First-principles data

Within r2SCAN, KMn₁₅S₁₅Cl (Cm) is found to have an enthalpy of formation of -1.13 eV atom⁻¹. LaSmGaAlO6 (Pc) was studied in r2SCAN, where its enthalpy of formation equals -3.28 eV atom⁻¹. Within HSE06, HgCd₃Ta₄O₁₄ (Pmna) is found to have an enthalpy of formation of -2.25 eV atom⁻¹. Within r2SCAN+rVV10, In₈Al₄SbAs₁₁ (Cm) is found to have an enthalpy of formation of -0.41 eV atom⁻¹. NiAs-type MgO (P6₃/mmc) was studied in r2SCAN+U, where its enthalpy of formation equals -2.89 eV atom⁻¹. In the lab, MgO (periclase, Fm-3m) shows a formation enthalpy of -143.84 kcal/mol. Sr3PbAl2Sb2O12 (P-4m2) was studied in r2SCAN, where its enthalpy of formation equals -2.55 eV atom⁻¹. Within r2SCAN+rVV10, GdBi30CrSe40S8 (P1) is found to have an enthalpy of formation of -0.42 eV atom⁻¹. NaPaO3 (Pnma) was studied in r2SCAN, where its enthalpy of formation equals -3.31 eV atom⁻¹. V9Te8 (P1) was studied in r2SCAN+rVV10, where its enthalpy of formation equals -0.53 eV atom⁻¹. Within r2SCAN+rVV10, Ga₂Se₅ (C2/m) is found to have an enthalpy of formation of -0.46 eV atom⁻¹. Within r2SCAN, HfZrO₄ (Pmma) is found to have an enthalpy of formation of -3.73 eV atom⁻¹. Within r2SCAN, CaLaPd₂Sb (Imm2) is found to have an enthalpy of formation of -1.00 eV atom⁻¹. Within r2SCAN+rVV10, PbO (Aem2) is found to have an enthalpy of formation of -1.25 eV atom⁻¹. When PbO (phase not stated) is measured, the formation enthalpy is -52.46 kcal/mol (291 K). Within r2SCAN, MgZnAl₂As₂Te₂ (P-42₁m) is found to have an enthalpy of formation of -0.64 eV atom⁻¹. Within r2SCAN, ScFe4B (P6/mmm) is found to have an enthalpy of formation of -0.18 eV atom⁻¹. ZrNiSn half-Heusler was studied in HSE06, where its enthalpy of formation equals -0.80 eV atom⁻¹. YAl3 (P63/mmc) was studied in r2SCAN, where its enthalpy of formation equals -0.46 eV atom⁻¹. NaAu(SO4)2 (P21/c) was studied in r2SCAN, where its enthalpy of formation equals -1.29 eV atom⁻¹. Within OFR2, AgPd₆PtS₈ (P-4) is found to have an enthalpy of formation of -0.39 eV atom⁻¹. Within HSE06, Zn₆Ti₁₃O₃₂ (P2/m) is found to have an enthalpy of formation of -2.75 eV atom⁻¹. Within r2SCAN, Na₄CuCl₅ (P3m1) is found to have an enthalpy of formation of -1.76 eV atom⁻¹. Within HSE06, AgAuInGaO₄ (Pmma) is found to have an enthalpy of formation of -1.13 eV atom⁻¹. Within r2SCAN+rVV10, RhPd₃Bi₈ (R-3) is found to have an enthalpy of formation of -0.19 eV atom⁻¹. Within r2SCAN, CaSc₂Te₄ (Pnma) is found to have an enthalpy of formation of -1.55 eV atom⁻¹.